A sheet of Al4Te2SeS was studied in GGA-PBEsol (remark: doubtful), where its conduction band minimum below the vacuum level equals 3.83 eV. An atomically thin sheet of Sb₂Se₃ (antimony(III) selenide) (Pnma, no. 62) (1 layer) was studied in vdW-DF-cx, where its conduction band minimum below the vacuum level equals 4.33 eV. Experiment gives Sb2Se3 (Pnma) an electron affinity of 4.15 eV. The (1 1 0) surface plane of NaAgO (F4̄3m, no. 216) (3.9 Å film) was studied in RPBE, where its conduction band minimum below the vacuum level equals 3.65 eV. The (0 0 1) surface plane of rock-salt yttrium mononitride (Fm3̄m, no. 225) (12.3 Å film) was studied in PW91, where its conduction band minimum below the vacuum level equals 2.98 eV. Within r²SCAN0, the (112̄0) surface plane of YAlInN₃ (P3m1, no. 156) (4.8 Å film) is found to have a conduction band minimum below the vacuum level of 2.84 eV. Within HSE06@PBE, the (0 0 1) surface plane of rutile stannic oxide (P4₂/mnm, no. 136) (8.0 Å film) is found to have a conduction band minimum below the vacuum level of 5.70 eV. When SnO2 (P42/mnm) is measured, the electron affinity is 4.9 eV. Within DFT-LDA, the (112̄0) surface plane of Ga₅P₃As₂ (R3m, no. 160) (5.9 Å film) is found to have a conduction band minimum below the vacuum level of 5.10 eV. Within GGA-PBEsol, the (0 1 0) surface plane of SnSi₅ (Imm2, no. 44) (17.8 Å film, hydrogen-capped) is found to have a conduction band minimum below the vacuum level of 3.85 eV. Within GGA-PBEsol, the (1 0 0) surface plane of KLiZnS₂ (I4̄m2, no. 119) (3.9 Å film) is found to have a conduction band minimum below the vacuum level of 2.15 eV. Within PBE+D3(BJ)+SOC, an atomically thin sheet of Sb₂SeTe₂ (R3m, no. 160) (2 layers) (remark: doubtful) is found to have a conduction band minimum below the vacuum level of 5.16 eV. A sheet of InGa3Se4 (Cm) (2 layers) was studied in DFT-LDA (remark: doubtful), where its conduction band minimum below the vacuum level equals 4.65 eV. An atomically thin sheet of NiClBr (R3m, no. 160) (1 layer) was studied in DFT-LDA (remark: doubtful), where its conduction band minimum below the vacuum level equals 5.21 eV. The (1 0 0) surface plane of TiSiO₄ (titanium orthosilicate) (C2/m, no. 12) (4.4 Å film) was studied in r²SCAN, where its conduction band minimum below the vacuum level equals 4.29 eV. The (0 1 0) surface plane of In₂AlP₂As (Imm2, no. 44) (12.4 Å film) was studied in RPBE, where its conduction band minimum below the vacuum level equals 3.79 eV. Within DFT-LDA, an atomically thin sheet of CdI2-type platinum diselenide (1 layer) is found to have a conduction band minimum below the vacuum level of 4.56 eV. The (0 0 1) surface plane of periclase (magnesia) (8.3 Å film) was studied in HSE06@PBE, where its conduction band minimum below the vacuum level equals 1.28 eV. When MgO (Fm-3m) is measured, the electron affinity is 1 eV. An atomically thin sheet of InGaSeTe (Cm, no. 8) (1 layer) was studied in PBE+D3(BJ) (remark: doubtful), where its conduction band minimum below the vacuum level equals 4.21 eV. The (110) surface of C (Fd-3m) (18.9 Å film, hydrogen-capped) was studied in GGA-PBEsol, where its conduction band minimum below the vacuum level equals 0.96 eV. The (112̄0) surface plane of Li₄NCl (R3̄m, no. 166) (7.2 Å film) was studied in GGA-PBEsol, where its conduction band minimum below the vacuum level equals 2.03 eV. The (100) surface of NaN3 (C2/m) (8.9 Å film) was studied in optB86b-vdW, where its conduction band minimum below the vacuum level equals 1.62 eV. The (1 0 0) surface plane of ZrTiO₄ (zirconium titanate) (P2₁, no. 4) (14.5 Å film) was studied in GGA-PBE, where its conduction band minimum below the vacuum level equals 4.50 eV. Within HSE03, the (1 0 0) surface plane of In₃P₂As (I4̄m2, no. 119) (4.3 Å film) is found to have a conduction band minimum below the vacuum level of 3.36 eV. The (112̄0) surface plane of R8 silicon (R3̄, no. 148) (16.4 Å film, hydrogen-capped) was studied in HSE, where its conduction band minimum below the vacuum level equals 3.85 eV. Within HSE06@PBE, an atomically thin sheet of Zn₃PbSi₂Cl₁₈ is found to have a conduction band minimum below the vacuum level of 5.93 eV. Within r²SCAN+D3(BJ)-ATM, the (0 1 0) surface plane of TaNbO₅ (P2₁/m, no. 11) (3.8 Å film) is found to have a conduction band minimum below the vacuum level of 3.82 eV. Within PBE0@PBE, a (110) surface slab of LiSi₂N₃ (about 9 Å thick (on the ordered crystal's own axes)) is found to have a conduction band minimum below the vacuum level of 1.14 eV. The (0 1 0) surface plane of TaVO₅ (P2₁/m, no. 11) (3.7 Å film) was studied in GGA-PBEsol, where its conduction band minimum below the vacuum level equals 5.03 eV. Within GGA-PBEsol, the (1 1 0) surface plane of cubic potassium silicofluoride (11.4 Å film) is found to have a conduction band minimum below the vacuum level of 1.35 eV. Within PBE+D3(BJ), an atomically thin sheet of TiSn₄S₁₀ (C2/m, no. 12) (1 layer) is found to have a conduction band minimum below the vacuum level of 5.79 eV. Within WC, the (110) surface of BNbO4 (I41/amd) (6.5 Å film) is found to have a conduction band minimum below the vacuum level of 5.09 eV. The (112̄0) surface plane of Ga₂Al₃Sb₅ (Cm, no. 8) (4.3 Å film) was studied in r²SCAN, where its conduction band minimum below the vacuum level equals 3.67 eV. Within HSE, the (0 1 0) surface plane of TiSiN₂O (Cc, no. 9) (8.7 Å film) is found to have a conduction band minimum below the vacuum level of 2.90 eV.